DFT results

Formula	Space group	Theory	Result
HfSe₂Cl₂	#2	PET-OMAD-S+D3(BJ) (machine-learned potential)	ΔE_f -1.4 eV per atom
ordered ZnTe₀.₂₅Se₀.₇₅	#8	HSE06	effective mass of electrons 0.18 m_e